Simulation summary

compound; system; functional; remark; result
amorphous Al2O3 with 7.2×10¹⁴ OH/cm²; "reaction O-[C2H6ClSi]* + MoCl5 → O-MoCl4* + [C2H6ClSi]Cl at a full inhibitor layer of dichlorodimethylsilane (bound by SiMe2Cl2 + H* → SiC2H6Cl* + HCl; 3.6 per nm²), less one molecule per cell,, 1.11 nm² surface unit cell"; r2SCAN+rVV10; "not checked against measurements; one patch of a glass that a learned potential made; the separated products may be too high; the slab has a lower form"; ΔE_r for non-interacting reactants going to non-interacting products -0.52 eV
gas-phase dissociation ZrCp(OH) → ZrCp + OH; -; CCSD(T)//ωB97X-D3(BJ); "not checked against measurements; a ground state's spin is unsure"; BDE at 0 K 5.80 eV
amorphous In-Ga-Zn oxide (In:Ga:Zn = 2:1:2); "Zn atom (with a share of the trapped electrons; neighbours O at 1.94, 2.01 and 2.03 Å; nearest metal In at 2.53 Å; 4.33 Å from the defect) at interstitial H (charge -1; as a hydroxyl; nearest metals Zn at 2.6 Å, In at 2.7 Å, In at 2.7 Å, Zn at 2.9 Å and In at 2.9 Å)"; LAK on r2SCAN geometries; "such values missed their lab check; a learned potential made the glass; it may ionize in a larger cell; metals trap two of the electrons, and in HSE06 such forms are almost never as stable as charge +1"; "nuclear quadrupole coupling constant C_Q of ⁶⁷Zn 16.3 MHz; asymmetry η_Q of the quadrupole coupling tensor 0.48"
α-quartz SiO2; F substitutional on O next to a F substitutional on O (F_O–F_O), charge 0, atom: Si with 1 F at 1.60 Å, 2 O at 1.62 to 1.63 Å and 1 Si at 2.33 Å, 1.1 Å from the defect; DFT (r2SCAN); -; "net Bader charge on Si in the ground state 2.42 e; change in Si Bader charge relative to the perfect crystal -0.81 e"
amorphous 1:1:4 indium-gallium-zinc oxide; O atom (neighbours Ga at 1.83 Å (which has 4 O), Zn at 1.92 Å (4 O), In at 2.28 Å (6 O)), quenched structure 2 without defects, reorganized into a lower-energy form, spectrum broadened by 1 eV, energy scale aligned using the measured ZnO peak; r2SCAN with half a core hole; "such values missed their lab check; a learned potential made the glass"; "photon energy at which the O K-edge absorption cross section first reaches 0.25 Mb 531.55 eV; O K-edge XAS intensity-weighted average energy (IWAE, 528–548 eV) 538.77 eV; O K-edge XAS peak position (1st of 5 peaks) 534.2 eV; O K-edge absorption peak energy (2nd of 5 peaks) 535.7 eV; photon energy at the 3rd of 5 O K-edge absorption maxima 538.5 eV; O K-edge XANES peak energy (peak 4 of 5) 540.2 eV"
dissociative electron attachment to gas-phase Au(OH) giving Au⁻ + OH; -; r2SCAN-D4//ωB97X-D3(BJ); not checked against measurements; minimum energy thermochemically required for the reaction at 0 K 0.22 eV
clean TiN(100); "reaction [C2H5O]* + Ru(tmm)(CO)3 → [C2H5O]Ru(tmm)(CO)2* + CO (Ru(tmm)(CO)3 = tricarbonyl(trimethylenemethane)ruthenium) at a full inhibitor layer of ethanol (bound by EtOH → C2H5O* + ½ H2; 6.7 per nm²), lateral cell area 1.78 nm², under 10 Pa of gas"; transition-state theory on optB88-vdW//r2SCAN+rVV10; "not checked against measurements; from a constrained structure, not a true saddle; its electronic state is in doubt; with estimated vibrations"; log10 of the surface reaction rate constant relative to the adsorbed state, k in s⁻¹, T = 250 °C -41.4
gas-phase dissociative electron attachment e⁻ + LaMe → La + CH3⁻; -; CCSD(T)//ωB97X-D3(BJ); "not checked against measurements; spin-contaminated; an atom's spin-orbit lowering may be too small"; minimum energy thermochemically required for the reaction at 0 K 2.60 eV
N dangling bond (backed by three Ga) with added H near the interface of Al2SiO5 on GaN(0001); depth 1.2 Å in the GaN, N-polar (000-1) face against Al2SiO5, interface 2; hybrid DFT (HSE06); "one site in one model; a lower structure may be missing; not checked against measurements"; energy of reaction for passivation, with the atomic chemical potential fixed by H2 molecules and E_F at the centre of the GaN band gap (negative if energy is released) -2.59 eV
adlayer of tmeda on Si-terminated CoSi2(111); 1.49 nm² cell, tmeda: tetramethylethylenediamine; optB88-vdW//rev-vdW-DF2; "not checked against measurements; lies above a mixture of thinner and denser layers in rev-vdW-DF2"; ΔE_ads per adsorbate (mean, 2.0 nm^-2, negative = exothermic) -1.44 eV
gas-phase oxidative addition RhCp + SiH2Cl2 → Rh(SiH2Cl)CpCl; -; CCSD(T)//ωB97X-D3(BJ); the same calculation in ωB97M-V missed its lab check on transition metals' reaction enthalpies; ΔH_rxn at 298 K -184.8 kJ mol⁻¹
amorphous InGaZnO4 of low density (5.24 g/cm³); "O atom (bonded to 1 In, 1 Ga and 1 Zn; 3.65 Å from the defect) at interstitial H (charge +1; as a hydroxyl; nearest metals Ga at 2.3 Å, Zn at 2.6 Å, In at 2.6 Å, Zn at 3.1 Å and Zn at 3.4 Å)"; DFT (r2SCAN); "such values missed their lab check; a learned potential made the glass"; "NQCC C_Q for ¹⁷O 5.14 MHz; asymmetry η_Q of the quadrupole coupling tensor 0.69"